First-principles data

[HSE06, as a correction to r²SCAN] (001)-oriented ordered CsLiSe0.5S0.5 surface (P4/nmm): IP (HSE06, most stable facet) = 2.61 eV, EA (HSE06) = -0.84 eV
[HSE06, as a correction to r²SCAN+rVV10] (010)-oriented O5TeTi surface (P2_1/c): IP (HSE06, most stable facet) = 9.46 eV, EA (HSE06) = 5.81 eV
[HSE06, as a correction to r²SCAN+rVV10] (001)-oriented Al2Hg2S4Se6Zn5 surface (P-4m2): IP (HSE06, most stable facet) = 7.34 eV, EA (HSE06) = 5.85 eV
[HSE06, as a correction to r²SCAN] (100)-oriented KLiO surface (Cmce): IP (HSE06, most stable facet) = 2.40 eV, EA (HSE06) = -1.60 eV
[HSE06, as a correction to r²SCAN] (01-11)-oriented K2LaNO11Th5 surface (P-3m1) (remark: a learned potential puts a cut that couldn't be used 0.15 J/m² lower): IP (HSE06, most stable facet) = 4.62 eV, EA (HSE06) = 0.61 eV
[HSE06, as a correction to r²SCAN] (001)-oriented CaHNOSr2 surface (Pnma): IP (HSE06, most stable facet) = 3.06 eV, EA (HSE06) = -0.07 eV
[HSE06, as a correction to r²SCAN+rVV10] Cs2Sr2Te3 (R-3m), (0001) surface: IP (HSE06, most stable facet) = 1.64 eV, EA (HSE06) = -0.83 eV
[HSE06, as a correction to r²SCAN] La3YO3(O2)3 (P-1), (20-1) surface: IP (HSE06, most stable facet) = 6.53 eV, EA (HSE06) = 1.44 eV
[HSE06, as a correction to r²SCAN+rVV10] (0001)-oriented AlLuS2Te surface (P-3m1) (remark: about 2.3 eV more on a face of like energy): IP (HSE06, most stable facet) = 5.48 eV, EA (HSE06) = 2.91 eV
[HSE06, as a correction to r²SCAN+rVV10] HgCdSO3F4 (P21), (001) surface: IP (HSE06, most stable facet) = 9.20 eV, EA (HSE06) = 6.50 eV
[HSE06, as a correction to r²SCAN] (001)-oriented Ca2FNOSr surface (Pnma): IP (HSE06, most stable facet) = 3.26 eV, EA (HSE06) = -0.08 eV
[HSE06, as a correction to r²SCAN+rVV10] (110)-oriented half-Heusler FeTeZr surface: IP (HSE06, most stable facet) = 3.68 eV, EA (HSE06) = 1.89 eV